Compound  System  Functional  Remark  Result
α-cristobalite SiO2(101) slab terminated by 4.9 single Si–OH groups per nm² of surface  etch step (*O)3SiBr + HF(g) → (*O)3SiF + HBr(g) (HF replacing Br), 1.63 nm² slab model  transition-state theory on r2SCAN+rVV10  this method missed its lab check on barriers  log10 of the rate of passage through the TS in s⁻¹ per free site from the gas-phase reactant at 1 Torr and 25 °C -14.4; log10 of the rate of passage through the TS in s⁻¹ per free site from the gas-phase reactant at 1 Torr and 250 °C -7.2; log10 of the rate of passage through the TS in s⁻¹ per free site from the gas-phase reactant at 1 Torr and 600 °C -3.3; log10 of the rate constant in s⁻¹ for reaction from the adsorbed state at 25 °C -12.9; log10 of the rate constant in s⁻¹ for reaction from the adsorbed state at 250 °C -2.0; log10 of the rate constant in s⁻¹ for reaction from the adsorbed state at 600 °C 3.8
pristine Mo(110)  O atom (in C4O4W; bonded to C, and to 3 Mo of the surface) of the adsorbed product of the step W(CO)5* → W(CO)4* + CO* (earlier: W(CO)6 dissociates at its bond to CO), 0.89 nm⁻² coverage  PBEsol ΔSCF on r2SCAN+rVV10 geometries  its lab check passed, but had no case like this; the product may have lower forms  O 1s core-level binding energy relative to EF (calibrated against one experimental peak) 532.01 eV